DFT results

substitutional Al on the Ga site plus added H near the a-SiO₂/a-InGaZnO₄ heterointerface (interface model 2) (a-InGaZnO₄ side of interface 1, d = 2.3 Å) was studied in HSE06 (remark: one site in one model; shallow levels aren't counted), where its equilibrium charge state over the entire bandgap of amorphous InGaZnO₄ equals 1 e.
Within HISS, oxygen vacancy near the a-HfO₂/a-InGaZnO₄ interface (a-HfO₂ side of interface 1, d = 5.7 Å) (remark: one site in one model; shallow levels aren't counted; a lower structure may be missing) is found to have an equilibrium charge state over the entire bandgap of amorphous InGaZnO₄ of 2 e.
Al on Ga's site with added H near the interface of amorphous Al2O3 on amorphous InGaZnO4 (0.4 Å into the amorphous InGaZnO4 from interface 1) was studied in HISS (remark: one site in one model; shallow levels aren't counted), where its equilibrium charge state over the entire bandgap of amorphous InGaZnO₄ equals 1 e.